DFT results

Q: What does LDA give for MnNbPt2 (No. 123)?
A: The magnetization M is 0.44 μ_B/atom.

Q: What does N12 give for O4TaV (No. 22) (remark: not the ground state)?
A: The magnetization M is 0.00 μ_B/atom.

Q: What does r2SCAN give for FeTa5 (No. 123) ((100) plane strained biaxially by +2.4%, remaining dimensions unchanged)?
A: The magnetization M is 0.10 μ_B/atom.

Task: estimate the LDA (VWN) result for LiNi7 (No. 225).
Answer: magnetization M 0.46 μ_B/atom

Task: estimate the PBEsol result for Bi3GaMn2 (No. 115).
Answer: magnetization M 1.06 μ_B/atom

Task: estimate the PBEsol+SOC result for CoFeSiTa (No. 216).
Answer: magnetization M 0.50 μ_B/atom

Q: What does PBEsol give for CdMnCr4Se8 (F-43m) (on the lattice of MgMnCr4Se8)?
A: The magnetization M is 1.21 μ_B/atom.

Experimentally, unstrained Co2MnSi (Fm-3m) has a saturation moment per atom of 1.24 μB (bulk).
Q: What does HSE06 give for L21 Co2MnSi (-0.5% (001) biaxial strain)?
A: The magnetization M is 1.26 μ_B/atom.